{"compound": "magnesium germanium diarsenide", "space_group": "I4̄2d", "method": "HSE06", "computed minimum direct band gap [eV]": 1.57, "computed band gap including spin-orbit coupling [eV]": 1.51}
{"compound": "BaLaAlSnO6", "space_group": "F-43m", "system": "(211) surface", "method": "r²SCAN", "surface energy per unit area [J/m^2]": 1.34}
{"compound": "Zr₂InTl₃O₁₀", "space_group": "Pmc2₁", "method": "r²SCAN", "formation energy [eV/atom]": -1.98}
{"compound": "WCsO₃F", "space_group": "P6̄", "method": "DD-r2SCANH with spin-orbit coupling", "DD-r2SCANH minimum direct gap minus fundamental gap [eV]": 0.56}
{"compound": "Ga₃ZnHgAs₃Se₂", "space_group": "Pmn2₁", "method": "r2SCAN+rVV10", "volume per atom [A^3/atom]": 23.6}
{"compound": "In₂AgKS₄", "space_group": "I4̄2m", "method": "PBEsol", "mass density [g cm⁻³]": 3.92, "energy relative to competing phases [meV per atom]": 99}
{"compound": "AlCo₄Fe₃", "space_group": "R3̄m", "method": "r²SCAN", "maximum magnetic moment on an individual atom [Bohr magnetons]": 3.07, "magnetic polarization J [T]": 1.91, "magnitude of the spin polarization at the Fermi level [%]": 89, "energy gain of the FM state over the most stable alternative spin configuration [meV per magnetic atom]": 101}
{"compound": "Sn₄Ag₄Ni", "space_group": "P6̄m2", "system": "(101̄3) surface plane, non-spin-polarized", "method": "r²SCAN", "surface energy per unit area [J/m^2]": 0.78}
{"compound": "Sb5Te", "space_group": "C2/m", "method": "r2SCAN+D4", "shear modulus μ [GPa]": 15, "elastic modulus (E) [GPa]": 37}
{"compound": "Cs₂Hg₂I₄Br₂·H₂O", "space_group": "Pc", "method": "HSE06", "computed energy gap [eV]": 2.86}
{"compound": "Ba2AlNbO6", "space_group": "R-3m", "method": "r²SCAN", "shear modulus μ [GPa]": 71, "elastic modulus (E) [GPa]": 181}
{"compound": "AlZn₂LaSi", "space_group": "Imm2", "method": "r2SCAN+rVV10", "K_0 [GPa]": 87}
{"compound": "orthorhombic zinc silicon nitride", "method": "r²SCAN", "formation energy [eV/atom]": -0.97}
{"compound": "AlPd₂Ge₂", "space_group": "P3̄m1", "method": "r²SCAN", "volume per atom [A^3/atom]": 16.9}
{"compound": "Sb₉Te", "space_group": "R3̄m", "method": "r2SCAN+D4", "mass density [g cm⁻³]": 6.51, "energy relative to competing phases [meV per atom]": 21, "total density of states (TDOS) at E_F [per eV per atom]": 0.19}
{"compound": "Ga₂Cu₉Pt₄Ir", "space_group": "Cmmm", "system": "(041) surface plane", "method": "r²SCAN", "r2SCAN E_ads(CH₄, molecular) [eV]": -0.08}
{"compound": "Ta₂Sb", "space_group": "P4/nmm", "method": "r2SCAN+D4", "mass density [g cm⁻³]": 12.65, "energy relative to competing phases [meV per atom]": 74, "total density of states (TDOS) at E_F [per eV per atom]": 0.39}
{"compound": "SbAsOSeS", "space_group": "P2₁", "method": "r2SCAN+D4", "magnetic moment [Bohr magnetons per atom]": 0.00}
{"compound": "ordered Mg₂Ge₀.₇₅Si₀.₂₅O₄", "space_group": "P4̄m2", "method": "r²SCAN", "formation energy [eV/atom]": -2.68}
{"compound": "SrIrPb2", "space_group": "Cmcm", "method": "rev-vdW-DF2", "mass density [g cm⁻³]": 11.11, "energy relative to competing phases [meV per atom]": 70, "total density of states (TDOS) at E_F [per eV per atom]": 0.55}
{"compound": "La7Ti8Sb8AsO48", "space_group": "P3", "method": "HSE06", "mass density [g cm⁻³]": 5.40, "energy relative to competing phases [meV per atom]": 31}
{"compound": "GeSi3O", "space_group": "P3", "method": "r²SCAN", "shear modulus μ [GPa]": 58, "elastic modulus (E) [GPa]": 140}
{"compound": "Cr₇Mg₅O₁₆", "space_group": "Cmm2", "method": "r²SCAN", "remark": "the magnetic order is undecided", "maximum magnetic moment on an individual atom [Bohr magnetons]": 2.40, "magnetic polarization J [T]": 0.44, "magnitude of the spin polarization at the Fermi level [%]": 100, "energy gain of the FM state over the most stable alternative spin configuration [meV per magnetic atom]": -17.4}
{"compound": "Th₂BaN₃F", "space_group": "Pnma", "method": "r2SCAN+rVV10", "volume per atom [A^3/atom]": 17.9}